DFT results

Formula; Symmetry; Case; Method; Remark; top zone-centre optical mode [cm⁻¹]
HfWN2; #187; -; DFT (LDA); without LO-TO splitting; 598
K2SnI6; #128; -; MACE-MPA-0 (machine-learned potential); without LO-TO splitting; 146
BaPbHf2O6; #123; (001) in-plane biaxial strain of -4.5%; DFT-PBEsol; without LO-TO splitting; 727
NaBiS2; #166; 4.5 GPa; DFT-PBEsol; without LO-TO splitting; 271